alpha-Al2O3 (space group R-3c), Y on Al's site next to a vacancy of O, charge +1, spin 1/2, about C1 symmetry, nucleus: Al with 5 O at 1.82 to 1.95 Å, with the most spin | DD-PBE0 on HSE06 geometries | e²qQ/h of ²⁷Al 3.67 MHz | ∫(ρ↑ − ρ↓) dV over the atom's Voronoi cell 0.245 electrons
Pt(cod)* → Pt* + cod* on Pt(111), cod: 1,5-cyclooctadiene | r2SCAN+rVV10//rev-vdW-DF2 (remark: the same calculation in rev-vdW-DF2 missed its lab check; a much lower path may exist; DFT didn't follow the whole path) | E_TS − E_IS, with the adsorbed reactant as initial state 2.09 eV